DFT results

1. Ba3Mg2As4(010) surface [#12], thickness t = 9.1 Å: HSEsol calculated band gap 0.50 eV
2. WPt2Ni2(001) surface [#12], thickness t = 8.6 Å: HSEsol calculated band gap 0.00 eV
3. CdHgTe2 [Pmn21]: PBE0 calculated band gap 1.40 eV
4. ordered Sc0.6Ga0.4N, (001)-oriented film, ~8 Å thick ({110} of the parent cubic lattice), outermost N replaced by P: HSE06 hybrid DFT calculated band gap 0.00 eV
5. IrCoCuAl, (110)-oriented film, thickness ≈ 8 Å, Ni substituted for the outermost Al: HSE03 calculated band gap 0.00 eV
6. gadolinium monosilicide [#62]: HSE06 hybrid DFT calculated band gap 0.00 eV
7. ordered W0.5Mo0.5S1.5Se0.5 [#6], two-dimensional structure, 2 monolayers: PBE0@PBE calculated band gap 2.44 eV
8. OsHCl6 [#12]: HSE06+D3 calculated band gap 1.73 eV
9. Mn2Fe5Co [#156]: r2SCAN meta-GGA calculated band gap 0.00 eV
10. ordered In1.5Ga0.5NAs [#8]: EV93 calculated band gap 0.00 eV
11. YbHgSn(11-20) surface [#186], thickness t = 4.8 Å: DFT (PBEsol) calculated band gap 0.00 eV
12. rhombohedral tungsten disulphide: B3PW91 calculated band gap 2.01 eV [measured: optical gap 2.07 eV (3R)]
13. Sr2NiCu [P63/mmc], (10-10) surface, 10.8 Å film: HSE06 hybrid DFT calculated band gap 0.00 eV
14. ordered Mg0.4Cd0.6Se0.6Te0.4(11-20) surface [#160], thickness t = 8.8 Å: HSE06 hybrid DFT calculated band gap 2.43 eV
15. LaScCu2O4 [#12]: DFT (PBEsol) (remark: doubtful: it relaxed to a cell whose proportions differ from the given one's by over 8%) calculated band gap 2.20 eV
16. orthorhombic SrNbO3(100) surface, thickness t = 11.3 Å: r2SCAN+rVV10 calculated band gap 0.00 eV